Zr3TiSe2Te6 in P2/m, sheet, 2 layers / HSE06+D3(BJ) / workfunction 4.9 eV
SrPbSe2 (110) surface in P4/mmm, film 9.2 angstroms in thickness / DFT (PBEsol) / computed direct band gap 0.918 eV
Hf4Ti2SiGe3 in Amm2 / SCAN+rVV10 / density of states within about 0.4 eV of the Fermi energy 0.739 states/eV per atom / ΔE_mix vs. P4/mbm Hf2TiSi2 and P4/mbm Hf2TiGe2 1.197 meV atom⁻¹
Li18Th9As16Se2 in C2/m, dopants on nearby sites / DFT (PBEsol) (remark: doubtful) / defect pairing energy (negative when pairing is favourable) 0.115 eV
USi (010) surface in Pnma, film 5.2 angstroms in thickness / PBEsol+SOC / computed band gap 0.0 eV
Ba2FeNbO6 in Fm-3m / SCAN0 (remark: not the ground state) / largest single-site spin moment (m_max) 4.305 Bohr magnetons
SrAu2SiSe4 in I222, (010) surface, 7.7 Å film / PET-OMat-S (machine-learned potential) / E_surf 0.3 J/m^2
Sn4PtS3Se7 in Cm, 2D sheet, 2L / rev-vdW-DF2 (remark: doubtful) / valence band maximum below the vacuum level 6.2 eV